DFT (PBEsol) run on uncharged 180° domain wall in an NbOI2-type monolayer of NbOClI (Cl and I on alternate bridges, with the metals paired across Cl), started between two pairs of chains, two walls per 2 cells (remark: not checked against measurements; the wall may be at a saddle, and functionals differ widely) finished: σ_DW (negative if stripe domains are more stable) = -0.04 meV/Å, maximum polar displacement between domain walls normalized to the single-domain value = 0.96